## gas-phase conversion of WCl6 to W(OOH)Cl5 via protonolysis by H2O2 with release of HCl
ωB97M-V//ωB97X-D3(BJ) results
remark: this method missed its lab check on transition metals' reaction enthalpies
reaction enthalpy at 298 K: -29.3 kJ/mol
Gibbs energy of reaction at 100 °C and 1 bar: -28.0 kJ/mol
Gibbs energy of reaction at 200 °C and 1 bar: -27.8 kJ/mol
Gibbs energy of reaction at 300 °C and 1 bar: -27.7 kJ/mol
Gibbs energy of reaction at 400 °C and 1 bar: -27.7 kJ/mol

## rock-salt magnesium monoxide, point defect Fe(Mg), charge 0, spin 2, about C2h symmetry, nucleus: O with 5 Mg at 2.06 to 2.10 Å and 1 Fe at 2.15 Å, 2.15 Å from the atom with the most spin, mean of 4 alike
PBEsol on HSE06 geometries results
isotropic ¹⁷O hyperfine coupling a: -10.4 MHz
axial ¹⁷O hyperfine coupling b (A∥ = a + 2b): -2.09 MHz
quadrupole coupling eQVzz/h of ¹⁷O: -0.94 MHz
net spin on the atom (in its Voronoi cell): 0.063 electrons

## Pt monomer on monolayer WS2
transition-state theory on rev-vdW-DF2 with r²SCAN+rVV10's prefactor results
remark: the same calculation in r2SCAN+rVV10 missed its lab check on barriers
rate per path of hopping in the easiest direction (25 °C): 23000 s⁻¹
rate per path of hopping in the easiest direction (100 °C): 1.1e+06 s⁻¹
rate per path of hopping in the easiest direction (250 °C): 9.6e+07 s⁻¹
rate per path of hopping in the easiest direction (400 °C): 1.1e+09 s⁻¹

## amorphous In-Ga-Zn oxide (In:Ga:Zn = 1:1:2), O atom (bonded to 2 In and 2 Zn; 3.70 Å from the defect) at an O vacancy (charge +2; the missing O was bonded to 2 In and 2 Zn; nearest metals Zn at 2.3 Å, In at 2.3 Å, In at 2.3 Å, Zn at 2.8 Å and Zn at 3.2 Å)
LAK on r²SCAN geometries results
remark: such values missed their lab check; a learned potential made the glass
quadrupole coupling C_Q of ¹⁷O: 2.81 MHz

## α-cristobalite SiO2(101) (4.9 F/nm²) with 0.6 HF/nm² added, recoil ejection of H from the surface, kick along the outward normal to the H atom, which has 1 H-O bond to the surface and is outermost, 1.63 nm² cell at 0 K
r2SCAN results
remark: not checked against measurements
frozen-atom removal energy (to take neutral H far away with every atom frozen): 5.57 eV

## NH2 adsorbed on the MeCp-precovered Rh(211) surface (1.7 MeCp/nm²), 1.78 nm² cell
r²SCAN+rVV10//rev-vdW-DF2 results
remark: the same calculation in rev-vdW-DF2 missed its lab check on clean surfaces; the layer has a lower arrangement that the search missed; the slab's lower magnetic state isn't used
formation energy (against NH3(g) and H2(g)): -1.00 eV

## monoclinic zirconium oxide, (O(i) + Ge(Zr)) complex, charge +1, spin 1/2, about C1 symmetry, nucleus: O with 1 O at 1.32 Å, 1 Ge at 1.97 Å and 2 Zr at 2.56 to 2.83 Å, part of the defect, 1.32 Å from the atom with the most spin
r²SCAN on HSE06 geometries results
quadrupole coupling eQVzz/h of ¹⁷O: -12.4 MHz
net spin on the atom (in its Voronoi cell): 0.421 electrons

## cubic trimolybdenum silicide [Pm-3n], Nb in solid solution, rich limits set by the pure elements or spontaneous vacancies, ignoring other compounds
RPBE on r²SCAN geometries results
remark: the same calculation in r2SCAN missed its lab check
equilibrium activation energy of diffusion by Mo vacancies, from its most stable site (Mo-rich): 5.03 eV
equilibrium activation energy of diffusion by Mo vacancies, from its most stable site (Si-rich): 4.62 eV

## clean p(2×2)-reconstructed Ge(100) surface with asymmetric dimers, band of the Mo-O stretch of O bonded to Ge and Mo (one mode per cell) at the reacting site after the step MoO2Cl* → MoO2* + Cl* (earlier: MoO2Cl2 dissociates at its bond to Cl), 1.3 nm² cell
r²SCAN+rVV10 results
remark: the product may have lower forms
mean length of the stretching bonds: 1.880 Å
Cartesian force constant between the bond's two atoms (along the bond): 18.7 eV/Å²

## layered hexagonal (held flat) GaN with Lu on 33.3% of the cation sites, clamped to the wurtzite phase's (0001) plane at +2% biaxial strain, one quasi-random Ga32Lu16N48 cell
HSE06 on r²SCAN+rVV10 geometries results
remark: this method missed its lab check
computed band gap (counting any defect levels): 2.5 eV

## aqueous cleavage of the Ti-N bond of Ti(NH2)3-NHTi(NH2)3 (a cluster model of a nitrogen-rich nitride of Ti) by OH⁻, 3 further explicit waters, etchant at 1 mol/L, hydrolysis
LC-ωPBE-D3(BJ)/SMD//B3LYP-D4 results
remark: this method missed its lab check; the metal has fewer neighbors than in many solids, so may react far more easily than its film; the metal may hold too few waters; ωB97M-V's barriers on metals are below measured ones; forms with a further bridge, which can be much lower, were left out
log10 of the Eyring rate per bond in s⁻¹ (25 °C, 1 mol/L of etchant): 7.3

## reaction Cu(acac)2(g) → Cu(s) + 3/2 Hacac(g) + 1/2 CH2CO(g) + 1/2 C2H2(g) + 1/2 CO(g), Hacac: acetylacetone (enol), acac: acetylacetonate
rev-vdW-DF2 results
remark: this method missed its lab check, putting depositions too far uphill
electronic reaction energy: 1.64 eV
reaction free energy with each gas at 1 bar (200 °C): -0.11 eV
reaction free energy with each gas at 1 bar (300 °C): -0.43 eV
reaction free energy with each gas at 1 bar (400 °C): -0.75 eV

## Ga at the Si site near the SiO2-on-Al0.25Ga0.75N polar-face interfaces, 5.8 Å into the amorphous SiO2 from interface 2, the N face, (000-1), of Al0.25Ga0.75N against SiO2, at a site bonded to 4 O
HSE06 results
remark: one site in one model
net spin moment (charge state +1): 0.00 μB
length of the Ga atom's shortest bond, to O (charge state +1): 1.741 Å
intrinsic atomic orbital (IAO) charge of the Ga atom (charge state +1): 1.32 e

## H interstitial in low-density amorphous InGaZnO4 (4.75 g/cm³), 168-atom sample no. 5
r²SCAN + transition-state theory results
remark: a learned potential made the glass; not checked against measurements
ratio of the proton's diffusivity to the deuteron's (at 100 °C): 2.2
ratio of the proton's diffusivity to the deuteron's (at 200 °C): 1.9

## substitutional Nb at the Mo site 2.4 Å below the Si-terminated (10-11) surface of hexagonal MoSi2
r²SCAN+rVV10 on rescaled rev-vdW-DF2 geometries results
remark: the same calculation in rev-vdW-DF2 missed its lab check on pure metals
substitution energy (Nb taken from solid Nb, Mo returned to solid Mo): 0.03 eV
segregation energy (from the like site 4.6 Å deep, negative if this site is favored): 0.20 eV

## cubic Cu3Pd [Pm-3m], (111) slab, L12 structure, 17.0 Å slab, relaxed in the 1×1 cell, cut between atomic planes 2.12 Å apart, with Cu and Pd outermost on both sides, for the Cu atom 2.13 Å below the outermost atom
r2SCAN results
outward displacement from the bulk site: 0.01 Å
lateral displacement from the bulk site: 0.01 Å
Bader charge: 0.15 e
shortest Cu-Cu distance: 2.55 Å

## amorphous In-Ga oxide (In:Ga = 2:1), O atom (neighbours Ga at 1.95 Å (which has 5 O), In at 2.11 Å (6 O), In at 2.22 Å (6 O), In at 2.26 Å (6 O); 2.74 Å from the defect) at interstitial H (charge -1; as H on metal; nearest metals In at 1.9 Å, In at 1.9 Å, Ga at 2.6 Å, In at 3.2 Å and Ga at 3.3 Å)
LAK ΔSCF on r²SCAN geometries results
remark: not checked against measurements; a learned potential made the glass; usually not the lowest form at this charge; includes a lasting rearrangement of the glass; without the cell's charged background, about 0.2 eV higher per unit of positive charge
core-level O 1s binding-energy shift (relative to its element's mean in the defect-free film): -0.69 eV

## AlCl3 adsorbed on Al-terminated RuAl(100) precovered with 1.9 tmm per nm², 1.07 nm² cell, tmm: trimethylenemethane
rev-vdW-DF2 results
remark: this method missed its lab check on clean surfaces
adsorption energy (negative if bound): -2.57 eV
change in adsorption energy from the clean surface (positive if weaker): -0.03 eV

## 2D SnSiS2 (SnS prototype), top Si+S, bottom Sn+S, uniform polarization reversal at fixed lattice, s is the path length over all atoms
r²SCAN+rVV10 results
remark: not checked against measurements
polar displacement of the metals along the armchair axis at s = 2.71 Å: -0.18 Å
polar displacement of the metals along the armchair axis at s = 3.26 Å: -0.54 Å
polar displacement of the metals along the armchair axis at s = 3.61 Å: -0.72 Å

## cubic molybdenum [Im-3m], large single-layer 2D island on the (110) terrace, unreconstructed, Wulff shape at 0 K from the step along [1-10], the step along [1-11] and the step along [001]
PBEsol results
remark: the same calculation in r2SCAN+rVV10 missed its lab check
ratio of the island's greatest width to its least: 1.32
share of the island's perimeter (taken by the step along [1-10]): 9 %
share of the island's perimeter (taken by the step along [1-11]): 73 %
share of the island's perimeter (taken by the step along [001]): 17 %

## A-lanthanum(III) oxide, substitutional vanadium on the La site, net spin 2 μB at charge 0 and 3 μB at charge -1
DD-r²SCAN results
remark: one vibration describes it poorly; the host also self-traps holes; such values missed their lab check
emission width at 0 K (hole capture at charge -1): 0.39 eV

## cyclo[CH(SiI3)CHCHCHCH]* → cyclo[CH(SiI2)CHCHCHCH]* + I* on the Ni/Si-terminated NiSi(010) surface (axes b < a < c)
r²SCAN+rVV10//rev-vdW-DF2 results
remark: not checked against measurements; a bond is so stretched that an adsorbate may be little more than its pieces
reaction energy (each species adsorbed separately): -1.70 eV

## (NH2 + H)/AlN(10-10) (one Al-NH2 bond per top Al, one N-H bond per top N), N atom (in H7N3Ta; bonded to 2 H and Ta; one of 2 alike) of the adsorbed product of the step N-H* + N-Ta(NH2)4* → (N)2Ta(NH2)3* + NH3 (earlier: TaCl5 binds at N-H and loses Cl as HCl, then NH3 replaces the grafted group's Cl with NH2, releasing HCl (four times)), coverage 1.08 per nm²
r²SCAN on r²SCAN+rVV10 geometries results
remark: one NH2 had gained or lost an atom beforehand, which the equation doesn't show; the product may have lower forms
Bader charge of N (ground state): -1.39 e
Bader charge of N (with the core hole, counting its charge): -1.26 e
adsorbate's gain of Bader electrons with the core hole (which overstates the charge transfer): 0.27
range of the initial-state N 1s shifts over the like atoms (highest less lowest): 0.06 eV

## molybdenite (molybdenum(IV) sulfide) [P6_3/mmc], (O(S) + O(S)) complex, 2H polytype, at the measured lattice, charge 0, D3h symmetry
PBEsol results
mean distance from O to 3 Mo neighbours (for the other of the defect's two O): 2.059 Å
mean distance from O to 3 Mo neighbours (for one of the defect's two O): 2.059 Å

## amorphous phase of Nb2O5, reaction Nb-O + H2 → Nb-H + H-O of one molecule with one Nb-O bond, at one 1.86 Å bond picked as typical, with the attacked Nb bonded to 6 O, and the leaving O to 2 Nb at an angle of 145° to the bond
transition-state theory on r²SCAN+rVV10 results
remark: not checked against measurements; a learned potential made the glass; other bonds change too; reducing the cations instead may be far more favourable; the attacked bond doesn't fully break; no tunnelling or back reaction
log10 of the prefactor in s⁻¹ (including the zero-point term, 25 °C): 12.7
log10 of the prefactor in s⁻¹ (including the zero-point term, 400 °C): 12.3
log10 of the prefactor in s⁻¹ (including the zero-point term, 900 °C): 12.1

## the aqueous cleavage of the Si-N bond of Si(OH)3-NH2 (a cluster model of silicon nitride) by HF2⁻, 6 further explicit waters, etchant at 1 mol/L, associative path
ωB97M-V/SMD//B3LYP-D4 results
remark: this method missed its lab check
electronic energy of the reactant complex relative to the separated reactants: -68.7 kJ/mol
electronic energy of the first transition state relative to the separated reactants (Si-F forms): -45.7 kJ/mol
electronic energy of the intermediate relative to the separated reactants (adduct): -105.7 kJ/mol
electronic energy of the second transition state relative to the separated reactants (Si-N breaks): -67.8 kJ/mol
electronic energy of the product complex relative to the separated reactants: -115.1 kJ/mol

## adsorbed SiH2I on the mixed Ru/Si-terminated (110) surface of CsCl-type RuSi with a precoverage of 7.2 Cl atoms per nm², 0.97 nm² cell
rev-vdW-DF2 results
remark: the surface itself rearranges; the layer rearranges into a higher form than its reference, and a lower one may exist
shortest bond from adsorbate Si to surface Ru: 2.42 Å
shortest bond from adsorbate Si to surface Si: 2.87 Å
shortest bond from adsorbate H to surface Ru: 1.75 Å
longest Si-H bond length within the adsorbate: 1.69 Å
Si-I bond length within the adsorbate: 2.48 Å

## Ga vacancy with added H near the interface of Al2SiO5 on GaN(0001), 3.5 Å into the GaN from interface 1, the Ga face, (0001), of GaN against Al2SiO5
r2SCAN results
remark: one site in one model; shallow levels aren't counted; the defect moves or rebonds away from this site; includes a wider rearrangement of the stack; a more oxidized form may be more stable
stable charge with the Fermi level at the VBM of GaN: 4 e
stable charge with the Fermi level at the CBM of GaN: -2 e

## hexagonal zinc monoxide [P6_3mc], wurtzite structure, in biaxial tension in (10-10), equal strains in the plane, free along its normal
RPBE results
remark: past the first instability in r2SCAN
mean in-plane true stress (at 13% biaxial strain): 15.5 GPa
mean in-plane true stress (at 14% biaxial strain): 11.5 GPa

## trigonal divanadium nitride [P-31m], point defect Na(V)
optB86b-vdW on r²SCAN geometries results
remark: not checked against measurements
solution energy (against bulk Na and bulk V): 3.48 eV

## bare Ir(111), ordered monolayer of the phosphonic acid C11H26NO3P (R-PO(OH)2 → RPO3H* + ½ H2, R = 11-aminoundecyl), 5.24 molecules per nm², 1 per cell
rev-vdW-DF2 results
remark: this kind of calculation missed its lab check; such tilts were far too large
tilt of the tails from the surface normal: 29 degrees

## hafnium zirconate [Pc], point defect S(O), on the O site with 1 Hf + 2 Zr neighbours at a mean 2.11 Å, net spin 0 μB at charge 0 and 1 μB at charge -1, in a metastable form at charge 0
HISS results
remark: the host also self-traps holes; such values missed their lab check
emission width at 0 K (hole capture at charge -1): 0.54 eV